Simulation summary

| formula | space group | case | method | remark | result |
|---|---|---|---|---|---|
| Pt3CuAl2 | P4/mmm | - | vdW-DF3-opt1 | - | density of states within about 0.2 eV of the Fermi level 0.291 states/eV per atom |
| tetragonal BePbGe$_{2}$P$_{4}$ | I$\bar{4}$ | - | r2SCAN meta-GGA | - | density of states within about 0.2 eV of the Fermi level 0.455 states/eV per atom |
| hexagonal AgV$_{4}$GaC$_{2}$ | P$\bar{6}$m2 | - | DFT (PBEsol) | - | density of states within about 0.2 eV of the Fermi level 0.507 states/eV per atom; shear modulus (Hill average) 103.8 GPa; Young's modulus (Hill average) 262.1 GPa; elastic constant C11 355.8 GPa; elastic constant C12 95.07 GPa; elastic constant C13 109.2 GPa |
| tetragonal CaMgSi$_{2}$Al | I$\bar{4}$m2 | keeping the CaMgGa$_{2}$Al lattice | r²SCAN+D3(BJ) | - | density of states within about 0.2 eV of the Fermi level 0.348 states/eV per atom |
| antiperovskite Mn$_{3}$HgN | - | - | HSE06 hybrid DFT | not the ground state | density of states within about 0.2 eV of the Fermi level 0.098 states/eV per atom; spin polarisation near the Fermi level 15.84 %; largest spin moment on one atom 3.952 μB |
| tetragonal NbCo$_{2}$Cu | P4/mmm | - | MS2 | - | density of states within about 0.2 eV of the Fermi level 0.213 states/eV per atom; mean Fermi velocity 4.259 10⁵ m/s |
| cubic Zr$_{2}$MoRh | Fm$\bar{3}$m | - | HSE06 hybrid DFT | - | density of states within about 0.2 eV of the Fermi level 0.512 states/eV per atom; mean Fermi velocity 5.766 10⁵ m/s |
| tetragonal LaFe$_{2}$C$_{2}$ | I4/mmm | +4.5% isotropic strain within the (001) plane | r2SCAN meta-GGA | - | density of states within about 0.2 eV of the Fermi level 0.509 states/eV per atom; energy relative to the unstrained cell 41.41 meV/atom; mean in-plane stress, positive in tension 12.71 GPa |
| SrCa2LaNi | P4/mmm | - | MS-B86bl | - | density of states within about 0.2 eV of the Fermi level 0.766 states/eV per atom |
| FeB | P-6m2 | +0.75% biaxial strain in the (11-20) plane | SCAN | - | density of states within about 0.2 eV of the Fermi level 0.400 states/eV per atom; mean Fermi velocity 3.956 10⁵ m/s; energy relative to the unstrained cell 2.088 meV/atom; mean in-plane stress, positive in tension 4.776 GPa |
| triclinic HfZrTiTeSe$_{5}$ | P1 | keeping the HfZrTiTeS$_{5}$ lattice | optB88-vdW | - | density of states within about 0.2 eV of the Fermi level 0.243 states/eV per atom |
| orthorhombic PtMn$_{3}$B$_{2}$ | Fmm2 | - | r²SCAN+rVV10 | - | density of states within about 0.2 eV of the Fermi level 0.577 states/eV per atom; spin polarisation near the Fermi level -27.75 %; largest spin moment on one atom 3.175 μB |
| tetragonal Ti$_{2}$Ru$_{3}$PtAl$_{2}$ | I$\bar{4}$m2 | - | DFT-LDA | - | density of states within about 0.2 eV of the Fermi level 0.087 states/eV per atom |
| tetragonal LiMgLaPd$_{2}$ | I$\bar{4}$m2 | uniaxial [100] strain of -0.8% | OFR2 | - | density of states within about 0.2 eV of the Fermi level 0.481 states/eV per atom; energy relative to the unstrained cell 0.304 meV/atom; uniaxial stress, positive in tension -0.430 GPa |
| tetragonal CoIr$_{5}$ | P4/mmm | - | DFT (PBEsol) | - | density of states within about 0.2 eV of the Fermi level 1.021 states/eV per atom; spin polarisation near the Fermi level -9.12 %; shear modulus (Hill average) 222.8 GPa; Young's modulus (Hill average) 552.2 GPa; elastic constant C11 686.7 GPa; elastic constant C12 154.8 GPa |
| Hf2NbBi | P4/mmm | - | DFT (PBEsol) | - | density of states within about 0.2 eV of the Fermi level 0.623 states/eV per atom; mean Fermi velocity 4.515 10⁵ m/s; shear modulus (Hill average) 64.36 GPa; Young's modulus (Hill average) 164.9 GPa; elastic constant C11 203.2 GPa; elastic constant C12 99.88 GPa |
| TiRh7 | Fm-3m | - | HSE06 hybrid DFT | - | density of states within about 0.2 eV of the Fermi level 0.816 states/eV per atom; shear modulus (Hill average) 170.2 GPa; Young's modulus (Hill average) 424.3 GPa; elastic constant C11 441.6 GPa; elastic constant C12 197.2 GPa; elastic constant C44 212.6 GPa |
| rhombohedral AuInTe$_{2}$ | R3m | - | r²SCAN-L | - | density of states within about 0.2 eV of the Fermi level 0.231 states/eV per atom; mean Fermi velocity 3.832 10⁵ m/s |
| monoclinic TiSnSe$_{4}$ | C2/m | +2.4% biaxial strain parallel to (100), zero out-of-plane strain | HSEsol+SOC | - | density of states within about 0.2 eV of the Fermi level 0.228 states/eV per atom |
| W2MoRu | Fm-3m | on the lattice of Nb2MoRu | mBEEF | - | density of states within about 0.2 eV of the Fermi level 1.134 states/eV per atom; mean Fermi velocity 3.901 10⁵ m/s |
| L21 TaRu$_{2}$Al | - | - | r2SCAN meta-GGA | - | density of states within about 0.2 eV of the Fermi level 0.016 states/eV per atom |
| tetragonal WIr | P4/mmm | - | vdW-DF2 | - | density of states within about 0.2 eV of the Fermi level 0.466 states/eV per atom; mean Fermi velocity 7.552 10⁵ m/s |
| Hf5In | P4/mmm | - | r²SCAN+SOC | - | density of states within about 0.2 eV of the Fermi level 1.030 states/eV per atom |
| rhombohedral Sr$_{2}$Au$_{3}$Ge | R$\bar{3}$m | -1.5% isotropic strain within the (0001) plane | r²SCAN-L | - | density of states within about 0.2 eV of the Fermi level 0.435 states/eV per atom; energy relative to the unstrained cell 4.911 meV/atom; mean in-plane stress, positive in tension -1.937 GPa |